compound	space group	case	theory	remark	substitution energy [eV]
CaLaPdCu	Amm2, no. 38	barium-for-lanthanum substitution (Ba<sub>La</sub>), substitution level 1/6	r²SCAN+SOC	doubtful: it includes the strain energy of another functional's geometry	0.67
Co2AuS4	I41/amd	Cu substituting for Au, 1 in 4	OFR2	doubtful: it includes the strain energy of another functional's geometry	-0.77
V<sub>2</sub>CdBr<sub>6</sub>	-	titanium-for-vanadium substitution (Ti<sub>V</sub>) in a sheet, substitution level 1/10	MACE-MPA-0 (machine-learned potential)	-	-0.60
Hg<sub>5</sub>SeTe<sub>4</sub>	Cm, no. 8	silver-for-mercury substitution (Ag<sub>Hg</sub>) (site 5 of 5), substitution level 1/15	DFT-PBEsol	-	0.42
TiTa<sub>2</sub>	I4/mmm, no. 139	hafnium-for-tantalum substitution (Hf<sub>Ta</sub>), substitution level 1/18	BLYP	doubtful: it includes the strain energy of another functional's geometry	0.13
FeIrO4	I41md	Ga substituting for Fe, 1 in 4	r²SCAN+rVV10	doubtful: the cells may be in different spin or electronic states, so their differences needn't come from the stated change	-1.14
CaGa<sub>4</sub>O<sub>7</sub>	C2/c, no. 15	ruthenium-for-gallium substitution (Ru<sub>Ga</sub>) (site 2 of 2), substitution level 1/16	DFT-r2SCAN	-	5.20
Hf<sub>4</sub>TaSe<sub>10</sub>	P-1, no. 2	niobium-for-hafnium substitution (Nb<sub>Hf</sub>) (site 1 of 2), substitution level 1/8	SCAN+rVV10	doubtful: it includes the strain energy of another functional's geometry	1.96
La<sub>2</sub>O	P4/mmm, no. 123	phosphorus-for-oxygen substitution (P<sub>O</sub>), substitution level 1/8	SevenNet-l3i5 (machine-learned potential)	-	3.20
Ga<sub>6</sub>PAs<sub>3</sub>Sb<sub>2</sub>	C2, no. 5	silicon-for-gallium substitution (Si<sub>Ga</sub>) (next to 2 As, 1 P and 1 Sb), substitution level 1/24	DFT-PBEsol	doubtful	0.88
Ba<sub>2</sub>YMoO<sub>6</sub>	Fm-3m, no. 225	tungsten-for-molybdenum substitution (W<sub>Mo</sub>), substitution level 1/4	PET-OMAD-S (machine-learned potential)	-	-0.73
CaMg<sub>6</sub>Y	P4/mmm, no. 123	zinc-for-magnesium substitution (Zn<sub>Mg</sub>) (site 1 of 2), substitution level 1/24	LAK	doubtful: it includes the strain energy of another functional's geometry	-0.05